Relaxed structures from a DFT study of S on O's site next to a vacancy of O in ZnO (P63mc)

They can include metastable forms, forms that only their symmetry keeps from distorting, and reference structures, such as a clean host or a free molecule. Many lattices were held, and may come from another functional. Learned potentials proposed many of the starting structures, and made any amorphous part.

A supercell with the defect (34 O, 1 S and 36 Zn atoms), relaxed in r2SCAN:
71
Lattice="1.6177 -8.4059 -5.2115 -1.6177 8.4059 -5.2115 9.7063 0 -5.2115" pbc="T T T"
O 8.109 -0.907 -13.636
Zn 9.726 -1.883 -13.027
Zn 8.119 0.962 -12.973
O 4.851 0.901 -11.053
O 8.075 -4.689 -11.036
O 9.675 -1.938 -11.045
O 6.499 -1.815 -11.048
O 8.054 0.999 -11
O 6.44 3.746 -11.045
O 8.052 6.548 -11.049
Zn 1.619 -0.952 -10.511
Zn 3.24 1.864 -10.504
Zn 9.707 -3.799 -10.422
Zn 6.517 -3.664 -10.411
Zn 4.853 -0.953 -10.397
Zn 8.123 -0.886 -10.427
Zn 6.408 1.887 -10.399
Zn 4.842 4.702 -10.409
Zn 8.031 4.708 -10.393
O 1.618 -0.97 -8.53
O -0.029 1.888 -8.531
O 3.275 1.879 -8.524
O 8.096 -6.544 -8.438
O 3.177 -3.805 -8.438
O 6.482 -3.683 -8.431
O 9.705 -3.745 -8.441
O 4.827 -0.954 -8.419
O 8.114 -0.844 -8.443
O 6.494 1.861 -8.424
O 1.596 4.639 -8.427
O 8.096 4.643 -8.419
O 4.854 4.687 -8.432
Zn 1.621 0.931 -8.049
Zn 8.256 1.075 -7.895
Zn 6.482 -7.493 -7.811
Zn 8.076 -4.673 -7.81
Zn 4.858 -4.609 -7.804
Zn 3.198 -1.918 -7.827
Zn 9.664 -1.881 -7.807
Zn 6.503 -1.799 -7.806
Zn 4.861 0.928 -7.816
Zn -0.02 3.699 -7.759
Zn 3.241 3.722 -7.816
Zn 6.458 3.732 -7.802
Zn 1.632 6.512 -7.802
Zn 4.864 6.56 -7.815
O 3.228 -7.473 -5.919
O 1.614 -4.687 -5.914
O 8.11 0.935 -5.92
O 4.867 -4.661 -5.835
O 3.252 -1.951 -5.842
O 6.474 -1.844 -5.83
O 4.916 0.932 -5.834
S 1.552 0.981 -5.79
O -0.066 3.755 -5.786
O 3.288 3.813 -5.835
O 1.636 6.507 -5.832
Zn 1.615 -6.541 -5.269
Zn 3.224 -3.809 -5.198
Zn 4.827 -0.941 -5.226
Zn 8.079 -0.895 -5.197
Zn 6.532 1.852 -5.208
Zn 1.604 4.634 -5.208
Zn 1.619 -1.16 -5.123
Zn 3.442 1.996 -5.124
Zn -0.231 2.012 -4.818
O 1.605 -0.944 -3.157
O 4.844 -0.944 -3.245
O 3.243 1.902 -3.158
Zn 1.538 0.989 -2.705
Zn -0.037 3.526 -2.679

A supercell with the defect (34 O, 1 S and 36 Zn atoms), relaxed in HSE06:
71
Lattice="1.6177 -8.4059 -5.2115 -1.6177 8.4059 -5.2115 9.7063 0 -5.2115" pbc="T T T"
O 8.105 -0.908 -13.637
Zn 9.721 -1.878 -13.028
Zn 8.122 0.961 -12.98
O 4.851 0.904 -11.053
O 8.076 -4.688 -11.035
O 9.674 -1.937 -11.044
O 6.496 -1.818 -11.046
O 8.053 0.993 -11.005
O 6.441 3.747 -11.046
O 8.051 6.546 -11.049
Zn 1.616 -0.957 -10.508
Zn 3.243 1.864 -10.501
Zn 9.705 -3.795 -10.421
Zn 6.514 -3.667 -10.412
Zn 4.852 -0.95 -10.4
Zn 8.12 -0.889 -10.426
Zn 6.412 1.886 -10.405
Zn 4.844 4.699 -10.408
Zn 8.035 4.705 -10.398
O 1.616 -0.971 -8.527
O -0.028 1.889 -8.535
O 3.275 1.881 -8.521
O 8.098 -6.543 -8.435
O 3.191 -3.793 -8.438
O 6.479 -3.692 -8.432
O 9.707 -3.746 -8.439
O 4.83 -0.949 -8.421
O 8.108 -0.863 -8.443
O 6.488 1.865 -8.429
O 1.6 4.641 -8.428
O 8.092 4.649 -8.423
O 4.857 4.686 -8.431
Zn 1.62 0.932 -8.061
Zn 8.223 1.048 -7.884
Zn 6.486 -7.491 -7.81
Zn 8.078 -4.671 -7.813
Zn 4.857 -4.617 -7.8
Zn 3.202 -1.907 -7.825
Zn 9.667 -1.883 -7.806
Zn 6.492 -1.811 -7.806
Zn 4.859 0.93 -7.814
Zn -0.014 3.702 -7.765
Zn 3.243 3.724 -7.817
Zn 6.462 3.733 -7.802
Zn 1.633 6.513 -7.8
Zn 4.864 6.558 -7.814
O 3.231 -7.475 -5.909
O 1.615 -4.685 -5.904
O 8.107 0.934 -5.909
O 4.866 -4.662 -5.832
O 3.252 -1.946 -5.839
O 6.471 -1.846 -5.828
O 4.916 0.933 -5.831
S 1.556 0.978 -5.799
O -0.061 3.759 -5.79
O 3.287 3.81 -5.835
O 1.634 6.509 -5.831
Zn 1.615 -6.541 -5.276
Zn 3.228 -3.804 -5.2
Zn 4.829 -0.938 -5.222
Zn 8.077 -0.9 -5.199
Zn 6.53 1.855 -5.205
Zn 1.607 4.635 -5.207
Zn 1.616 -1.16 -5.124
Zn 3.441 1.995 -5.126
Zn -0.229 2.011 -4.842
O 1.605 -0.95 -3.16
O 4.845 -0.944 -3.24
O 3.246 1.899 -3.161
Zn 1.554 0.977 -2.698
Zn -0.03 3.566 -2.67

A supercell with the defect (34 O, 1 S and 36 Zn atoms), relaxed in PBEsol:
71
Lattice="1.6177 -8.4059 -5.2115 -1.6177 8.4059 -5.2115 9.7063 0 -5.2115" pbc="T T T"
O 8.109 -0.909 -13.637
Zn 9.725 -1.884 -13.028
Zn 8.123 0.961 -12.974
O 4.849 0.902 -11.053
O 8.075 -4.688 -11.038
O 9.673 -1.938 -11.047
O 6.499 -1.815 -11.047
O 8.054 0.997 -11.001
O 6.44 3.746 -11.046
O 8.052 6.547 -11.049
Zn 1.617 -0.951 -10.507
Zn 3.238 1.864 -10.501
Zn 9.708 -3.798 -10.421
Zn 6.517 -3.664 -10.41
Zn 4.852 -0.953 -10.398
Zn 8.124 -0.886 -10.425
Zn 6.409 1.887 -10.401
Zn 4.842 4.702 -10.408
Zn 8.033 4.705 -10.395
O 1.618 -0.969 -8.527
O -0.026 1.887 -8.534
O 3.274 1.879 -8.52
O 8.097 -6.544 -8.436
O 3.178 -3.806 -8.437
O 6.481 -3.684 -8.431
O 9.706 -3.746 -8.441
O 4.828 -0.955 -8.42
O 8.115 -0.845 -8.442
O 6.492 1.861 -8.427
O 1.597 4.642 -8.428
O 8.096 4.642 -8.421
O 4.854 4.687 -8.432
Zn 1.621 0.931 -8.041
Zn 8.252 1.074 -7.893
Zn 6.483 -7.49 -7.809
Zn 8.077 -4.672 -7.811
Zn 4.858 -4.611 -7.803
Zn 3.199 -1.918 -7.827
Zn 9.666 -1.882 -7.806
Zn 6.503 -1.801 -7.805
Zn 4.861 0.927 -7.815
Zn -0.016 3.699 -7.761
Zn 3.24 3.723 -7.816
Zn 6.459 3.732 -7.803
Zn 1.63 6.514 -7.799
Zn 4.864 6.56 -7.813
O 3.23 -7.475 -5.922
O 1.615 -4.685 -5.913
O 8.108 0.935 -5.919
O 4.866 -4.661 -5.835
O 3.253 -1.948 -5.843
O 6.472 -1.843 -5.83
O 4.917 0.931 -5.835
S 1.55 0.983 -5.785
O -0.063 3.753 -5.789
O 3.287 3.813 -5.836
O 1.634 6.507 -5.83
Zn 1.616 -6.542 -5.275
Zn 3.225 -3.806 -5.198
Zn 4.827 -0.939 -5.221
Zn 8.078 -0.896 -5.197
Zn 6.531 1.854 -5.204
Zn 1.604 4.632 -5.206
Zn 1.617 -1.157 -5.128
Zn 3.44 1.995 -5.129
Zn -0.232 2.011 -4.816
O 1.604 -0.944 -3.162
O 4.844 -0.943 -3.241
O 3.242 1.902 -3.162
Zn 1.539 0.988 -2.709
Zn -0.037 3.526 -2.678

A supercell with the defect (34 O, 1 S and 36 Zn atoms), relaxed in RPBE:
71
Lattice="1.6177 -8.4059 -5.2115 -1.6177 8.4059 -5.2115 9.7063 0 -5.2115" pbc="T T T"
O 8.117 -0.911 -13.629
Zn 9.735 -1.894 -13.029
Zn 8.123 0.959 -12.964
O 4.85 0.897 -11.053
O 8.073 -4.693 -11.031
O 9.676 -1.941 -11.046
O 6.503 -1.805 -11.045
O 8.066 1.007 -10.992
O 6.44 3.744 -11.043
O 8.049 6.54 -11.047
Zn 1.616 -0.942 -10.529
Zn 3.229 1.86 -10.52
Zn 9.713 -3.805 -10.421
Zn 6.522 -3.656 -10.409
Zn 4.85 -0.956 -10.392
Zn 8.133 -0.881 -10.426
Zn 6.406 1.884 -10.395
Zn 4.845 4.706 -10.404
Zn 8.032 4.702 -10.384
O 1.617 -0.971 -8.541
O -0.026 1.885 -8.527
O 3.283 1.882 -8.531
O 8.091 -6.554 -8.429
O 3.169 -3.817 -8.433
O 9.711 -3.751 -8.439
O 6.486 -3.675 -8.428
O 4.823 -0.959 -8.413
O 8.121 -0.832 -8.44
O 6.516 1.85 -8.418
O 1.59 4.648 -8.423
O 8.114 4.622 -8.408
O 4.858 4.687 -8.425
Zn 1.631 0.928 -8.048
Zn 8.295 1.087 -7.896
Zn 6.459 -7.49 -7.815
Zn 8.077 -4.677 -7.81
Zn 4.862 -4.605 -7.806
Zn 3.19 -1.926 -7.83
Zn 9.666 -1.886 -7.809
Zn 6.511 -1.788 -7.803
Zn 4.867 0.928 -7.818
Zn 3.237 3.724 -7.817
Zn 6.461 3.726 -7.8
Zn 1.618 6.53 -7.803
Zn 4.862 6.565 -7.814
Zn -0.014 3.694 -7.748
O 3.221 -7.47 -5.947
O 1.618 -4.689 -5.919
O 8.112 0.933 -5.924
O 4.87 -4.657 -5.834
O 3.248 -1.951 -5.845
O 6.474 -1.839 -5.826
O 4.915 0.933 -5.837
S 1.558 0.981 -5.799
O -0.064 3.741 -5.777
O 3.29 3.818 -5.836
O 1.634 6.503 -5.831
Zn 1.619 -6.544 -5.265
Zn 3.223 -3.811 -5.193
Zn 4.82 -0.939 -5.229
Zn 8.08 -0.893 -5.19
Zn 6.536 1.847 -5.2
Zn 1.604 4.629 -5.205
Zn 1.618 -1.151 -5.119
Zn 3.439 1.997 -5.122
Zn -0.209 1.999 -4.806
O 1.594 -0.914 -3.153
O 4.841 -0.944 -3.247
O 3.212 1.9 -3.155
Zn 1.447 1.043 -2.746
Zn -0.026 3.482 -2.681
